With RPBE, we obtain for the bcc Mo Σ19 (116)[1-10] symmetric tilt grain boundary containing Ta (one solute per 0.61 nm² of boundary area) (remark: only its sign in r2SCAN was checked against measurements) a solute-induced change in the work of separation per solute atom in the Rice-Wang model, lowest-energy site on either fracture surface (negative = embrittling) of 0.29 eV. Calculations on S impurity in the Σ17 (410)/[001] symmetrical tilt grain boundary of fcc Cu (one solute per 0.79 nm² of boundary area) with DFT-PBEsol (remark: only its sign in r2SCAN was checked against measurements) yield a solute-induced change in the work of separation per solute atom in the Rice-Wang model, lowest-energy site on either fracture surface (negative = embrittling) of -1.64 eV.